{"formula": "Ag1 F1 Ra1 S1", "sg": "No. 129", "xc": "GGA-PBEsol", "atomic volume [Å3/atom]": 21}
{"formula": "SiGe", "sg": "Pmm2", "xc": "GGA-PBEsol", "lowest ω_opt(Γ) (< 0 if imaginary) [cm-1]": 92.30, "lattice thermal conductivity (κxx + κyy + κzz)/3 at 300 K [W/mK]": 52.79, "average κL at 300 K (isotopically pure) [W/mK]": 60.28}
{"formula": "N1 Y2", "sg": "No. 166", "xc": "HISS", "density of electronic states g(E) within roughly 0.2 eV on either side of the Fermi level [states/eV per atom]": 0.674}
{"formula": "TaPtPd4", "sg": "P2/m", "xc": "GGA-PBEsol", "atomic volume [Å3/atom]": 15}
{"formula": "Cs2AuBi", "sg": "Cmcm", "xc": "PET-OMAD-S (machine-learned potential)", "formation energy from the elements [eV per atom]": -0.4}
{"formula": "Cl3 Pu1", "sg": "No. 176", "case": "+4.5% biaxial (0001) strain at constant perpendicular cell length", "xc": "GGA-PBEsol", "largest local magnetic moment (spin contribution) [μ_B]": 4.764, "elastic strain energy [meV per atom]": 20.58, "mean in-plane stress (negative in compression) [GPa]": 2.645}
{"formula": "Cu1 La1 O1 S1", "sg": "No. 129", "xc": "GGA-PBEsol", "Hill shear modulus [GPa]": 46.47, "Young's modulus (Voigt–Reuss–Hill average) [GPa]": 119.8, "stiffness matrix element C11 [GPa]": 189.3, "stiffness matrix element C12 [GPa]": 52.98, "stiffness matrix element C13 [GPa]": 65.51}
{"formula": "Al1 Ti1", "sg": "No. 62", "observed": "Al1 Ti1 (γ, P4/mmm): bulk modulus = 110 GPa (298 K)", "xc": "PET-OMAD-S (machine-learned potential)", "incompressibility [GPa]": 108}
{"formula": "Mg3 Mn3 Se4 Te2", "sg": "No. 156", "xc": "B1WC", "remark": "not the ground state", "largest local magnetic moment (spin contribution) [μ_B]": 4.504}
{"formula": "In1 Li1 P1", "sg": "No. 164", "xc": "GGA-PBEsol", "formation energy from the elements [eV per atom]": -0.4}
{"formula": "Cu2 In1 O2 Sc1 Te2", "sg": "No. 99", "xc": "r2SCAN meta-GGA", "a-axis lattice constant [angstrom]": 3.860, "unit-cell edge length c [angstrom]": 9.555, "density [g/cm3]": 6.697, "average nearest-neighbor distance [angstrom]": 2.369, "shortest center-to-vertex distance in the Te coordination polyhedron [angstrom]": 2.602, "maximum first-shell bond length around tellurium [angstrom]": 2.640}
{"formula": "F1 Na1 Ra1 S1", "sg": "No. 129", "xc": "GGA-PBEsol", "formation energy from the elements [eV per atom]": -2.3}
{"formula": "MgCd2SSe2", "sg": "P3m1", "xc": "BLYP", "remark": "doubtful: the gap is so narrow that the bands may be crossed or inverted", "calculated direct band gap [eV]": 0.568}
{"formula": "Hf1 I6 Li2", "sg": "No. 148", "xc": "PET-OMat-S+D3(BJ) (machine-learned potential)", "formation energy from the elements [eV per atom]": -1.4}
{"formula": "La2 Pd1 Si3", "sg": "No. 25", "case": "biaxially strained by +1% in the (001) plane", "xc": "r2SCAN meta-GGA", "calculated band gap [eV]": 0.0}
{"formula": "P4 Sn1 Tl2 Zn1", "sg": "No. 121", "xc": "HSE12s", "calculated band gap [eV]": 0.7}
{"formula": "Ga2 Ru1", "sg": "No. 139", "xc": "GAM", "atomic volume [Å3/atom]": 14}
{"formula": "B1 TiC", "case": "uniaxial strain ε = +0.75% along [001]", "xc": "HSE03", "density of electronic states g(E) within roughly 0.2 eV on either side of the Fermi level [states/eV per atom]": 0.104, "elastic strain energy [meV per atom]": 0.819, "σ (uniaxial, tension positive) [GPa]": 3.551}
{"formula": "Al1 Bi1 Ti4", "sg": "No. 12", "xc": "GGA-PBEsol", "atomic volume [Å3/atom]": 18}
{"formula": "cubic CdS", "sg": "No. 216", "case": "uniaxial strain ε = -1% along [110]", "observed": "unstrained CdS (sphalerite, F-43m): band gap = 2.42 eV (298 K)", "xc": "r2SCAN meta-GGA", "calculated band gap [eV]": 1.5}
{"formula": "Cd1 In2 N4 Si1", "sg": "No. 121", "xc": "r2SCAN meta-GGA", "atomic volume [Å3/atom]": 14}
{"formula": "Sb2 Zn1", "sg": "No. 98", "xc": "HSE06 hybrid DFT", "remark": "without LO-TO splitting", "top zone-centre optical mode [cm-1]": 183}
{"formula": "Ag2 In2 S1 Se3", "sg": "No. 6", "case": "uniaxial strain ε = +2% along [010]", "xc": "GGA-PBEsol", "calculated band gap [eV]": 0.0}
{"formula": "Al2 Ga3 In2 P7", "sg": "No. 160", "xc": "GGA-PBEsol", "atomic volume [Å3/atom]": 22}
{"formula": "Cr6 N2 Pd1 Pt1", "sg": "No. 225", "xc": "GGA-PBEsol", "lowest ω_opt(Γ) (< 0 if imaginary) [cm-1]": -83.92}
{"formula": "Ge3 S2 Se3 Sn2", "sg": "No. 160", "case": "uniaxial [0001] strain of -2.25%, laterally clamped", "xc": "DFT-LDA", "remark": "doubtful: it relaxed to a cell whose proportions differ from the given one's by over 8%", "elastic strain energy [meV per atom]": 2.283, "σ (uniaxial, tension positive) [GPa]": -1.530}
{"formula": "Mo1 Nb3 S8", "sg": "No. 160", "case": "biaxially strained by +1.5% in the (0001) plane", "xc": "rVV10", "density of electronic states g(E) within roughly 0.4 eV on either side of the Fermi level [states/eV per atom]": 0.695, "elastic strain energy [meV per atom]": 6.065, "mean in-plane stress (negative in compression) [GPa]": 3.230}
{"formula": "Lu1 Ni2 Si2", "sg": "No. 139", "case": "uniaxial strain ε = +2% along [100]", "xc": "PET-OMat-S (machine-learned potential)", "lowest ω_opt(Γ) (< 0 if imaginary) [cm-1]": 130.0}
{"formula": "W5Ru3", "sg": "P-4m2", "xc": "GGA-PBEsol", "lowest ω_opt(Γ) (< 0 if imaginary) [cm-1]": 84.26}
{"formula": "Mn2Ge", "sg": "P63/mmc", "case": "-1% biaxial strain in the (0001) plane", "xc": "GGA-PBEsol", "remark": "without LO-TO splitting", "top zone-centre optical mode [cm-1]": 321}
{"formula": "Ga1 I5 K4", "sg": "No. 79", "xc": "MACE-MPA-0 (machine-learned potential)", "formation energy from the elements [eV per atom]": -1.4}
{"formula": "Ir2 Mg3 Si2 Zn1", "sg": "No. 156", "xc": "r2SCAN meta-GGA", "density of electronic states g(E) within roughly 0.2 eV on either side of the Fermi level [states/eV per atom]": 0.189}